When CH3CH2I(ads) → CH3CHI(ads) + H(ads) on Ru(0001) with 1.3 nm⁻² of preadsorbed hexafluoroacetylacetonate (1.59 nm² cell, hfac: hexafluoroacetylacetonate) is calculated with r²SCAN+rVV10//rev-vdW-DF2 (remark: the same calculation in rev-vdW-DF2 missed its lab check on clean surfaces' barriers; any barrier to entering the layer is left out; only an estimate, as no saddle converged; further bonds break past the saddle), the transition-state energy referenced to the vapor-phase reactant is -1.28 eV.